Simulation summary

transition-state theory on ωB97M-V//r2SCAN+rVV10 run on methylated amorphous SiO2 (a model of SiOCH), with 2.8 Si-CH3 and 1.4 OH per nm², reaction OH* + BuNH2 → C4H10N* + H2O (BuNH2 = butylamine), 1.45 nm² cell, gas at 10 Pa (remark: r2SCAN+rVV10 missed its lab check on sticking probabilities; one patch of a glass that a learned potential made; the slab may have a lower form) finished: Ea(from adsorbed state, 250 °C) in the Arrhenius rate law = 1.49 eV, lg(k/s⁻¹) for the reaction starting from the adsorbed state, 250 °C = -1.9, log10 of the back-reaction rate constant in s⁻¹ at 250 °C = 3.6, log10 γ (γ = reaction probability per collision) at 250 °C = -10.8